Simulation summary

Task: estimate the HSE06 result for a (1 1 1) slab of Co3Ni [Pm-3m] (film thickness 4.0 Å) (remark: doubtful: the cells may be in different spin or electronic states, so their differences needn't come from the stated change).
Answer: WF 4.4 eV

Q: What does r²SCAN give for a (001) film of Zr3As2 (thickness ≈ 10 Å)?
A: The WF is 4.0 eV.

Task: estimate the r²SCAN result for a (1 1 0) slab of Sc3RuAg2 [P4/mmm] (film thickness 6.9 Å).
Answer: WF 3.7 eV

Task: estimate the PBEsol result for a (0 0 1) slab of michenerite (PdBiTe) (film thickness 10.0 Å).
Answer: WF 4.3 eV

Task: estimate the r2SCAN+SOC result for a (0 0 1) slab of La2GaTe [Cmcm] (film thickness 4.4 Å).
Answer: WF 2.5 eV

Q: What does LDA give for a (0 0 1) slab of CoAl12 [Im-3] (film thickness 11.1 Å)?
A: The WF is 4.2 eV.

Q: What does r2SCAN+SOC give for a (1 0 0) slab of Sc2Zn2Sn [P4/mbm] (film thickness 10.2 Å)?
A: The WF is 3.5 eV.

Task: estimate the PBEsol result for a (11-20) slab of CuCoS2 [R-3m] (film thickness 14.9 Å).
Answer: WF 5.4 eV

Task: estimate the r2SCAN+SOC result for the (100) surface of W8Ru [I4/mmm] (9.4 Å film).
Answer: WF 4.2 eV

Q: What does BEEF-vdW give for a (10-10) slab of TiTa2Mo6 [P-31m] (film thickness 13.3 Å)?
A: The WF is 4.7 eV.

Task: estimate the r²SCAN result for the (11-20) surface of SrCa3Cu4 [P3m1] (6.2 Å film).
Answer: WF 3.1 eV

Task: estimate the HSE06 result for a (10-10) slab of CrIr5 [P-62m] (film thickness 16.2 Å) (remark: doubtful: the cells may be in different spin or electronic states, so their differences needn't come from the stated change).
Answer: WF 5.0 eV